DFT results

Formula  Case  Functional  Remark  Share of the conduction band edge on Ce [%]  Spin splitting of the conduction band edge (minority minus majority) [eV]
R3m-phase InGaZnO4 doped on the In site at Ce/(Ce + In) = 11.1 at.% (1.4×10²¹ Ce atoms/cm³)  periodically doped crystal, Ga and Zn segregated by layer, neutral dopants, cell held at the pristine r2SCAN size and shape, no spin-orbit interaction  LAK on r2SCAN geometries  not checked against measurements; dopant states pin the Fermi level, so the carrier count is an estimate  0.4  0.003